Calculated properties

crystal, symmetry, case, theory, surface energy γ [J m-2]
Ag₂Hg, No. 71, (101) surface, r2SCAN meta-GGA, 0.61
BaBiSe₃, No. 19, (001) surface, r2SCAN meta-GGA, 0.36
WTe, No. 176, (123̄0) surface, r2SCAN+rVV10, 0.19
AgBr₂, No. 129, (113) surface, r2SCAN+rVV10, 0.22